DFT results

silica (111) (α-cristobalite structure) with a silver (001) overlayer
functional: r2SCAN+rVV10
interface spacing: 2.67 Å

amorphous Dy1O0.91N0.39 on GaN
functional: r2SCAN with hybrid band edges
remark: a learned potential made the glass; 4f levels left out; this method missed its lab check
valence band offset (barrier for holes from the semiconductor into the insulator): -0.404 eV

Mg(IO3)2 in P21
functional: r2SCAN
RMS atomic displacement (Mg, a axis, 298 K): 0.087 Å
root-mean-square displacement of magnesium atoms along b at 298 K: 0.113 Å
root mean square atomic displacement (Mg, ∥ c, 298 K): 0.086 Å
RMS atomic displacement (I, a axis, 298 K): 0.086 Å
root-mean-square displacement of iodine atoms along b at 298 K: 0.091 Å
root mean square atomic displacement (I, ∥ c, 298 K): 0.085 Å

ZnO in P63mc
functional: r2SCAN
root mean square atomic displacement (Zn, ∥ c, 298 K): 0.088 Å
rms displacement of Zn perpendicular to c at 298 K: 0.087 Å
root mean square atomic displacement (O, ∥ c, 298 K): 0.085 Å
rms displacement of O perpendicular to c at 298 K: 0.084 Å

Si in Ia-3, at 300 K
functional: r2SCAN
phonon frequency below which 50% of the heat is carried for a grain size of 100 nm: 139 cm-1
phonon frequency below which 90% of the heat is carried for a grain size of 100 nm: 321 cm-1

orthorhombic perovskite scandium aluminate, Eu at the Sc position, defect formation energy minimized over growth conditions
functional: r2SCAN with HSE06 band edges
formation energy for E$_F$ in the middle of the band gap: 0.89 eV

hP12-WB$_2$ in P6$_3$/mmc
functional: r2SCAN with spin–orbit coupling
remark: The undoped crystal's own electrons and holes change the coefficient by 10 μV/K or more up to 10²¹ per cm³ at 300 K, up to 10²¹ at 600 K and up to 10²¹ at 900 K, and the second set's often at heavier doping and lower temperature too. Those values, of which some even have their sign reversed, hang on the overlap, and on giving electrons and holes the same relaxation time. r2SCAN can close a real gap
intrinsic c-axis thermopower at 300 K: -3 uV/K
intrinsic c-axis thermopower at 600 K: -6 uV/K

NbMoRhIr in Pmmm
functional: r2SCAN
quadrupole asymmetry parameter for molybdenum: 0.00

Zr3Rh2IrZn3 in P-62m, 193Ir Mössbauer spectrum
functional: r2SCAN
Ir quadrupole splitting: 2.23 mm/s
electric field gradient V$_{zz}$ at Ir: 14.5 ×10²¹ V/m²
quadrupole asymmetry parameter for iridium: 0.00

AuHf$_4$GeN$_2$ in P-6m2, 197Au Mössbauer spectroscopy
functional: r2SCAN
Au quadrupole splitting: -5.33 mm/s
electric field gradient V$_{zz}$ at Au: -50.2 ×10²¹ V/m²
quadrupole asymmetry parameter for gold: 0.00

NbCaF$_6$ in C2/m
functional: r2SCAN
vibrational free energy at 298 K: -3 meV atom⁻¹

junction between Al$_{0.625}$Ga$_{0.375}$As and In$_{0.1875}$Al$_{0.8125}$As$_{0.4375}$P$_{0.5625}$, strained to GaAs (001)
functional: HSE06 with spin–orbit coupling
CBO (second layer relative to the first layer): -0.248 eV